Computed values

HSE06 on r²SCAN geometries run on InGaZnO4 in a low-density amorphous state at 5.53 g/cm³, O atom (bonded to 1 In, 1 Ga and 2 Zn; 2.87 Å from the defect) at interstitial H (charge +1; as a hydroxyl; nearest metals In at 2.5 Å, Zn at 2.6 Å, Zn at 2.8 Å, Ga at 2.9 Å and Zn at 3.2 Å) (remark: such values missed their lab check; a learned potential made the glass) finished: ¹⁷O quadrupole coupling constant (C_Q) = 1.91 MHz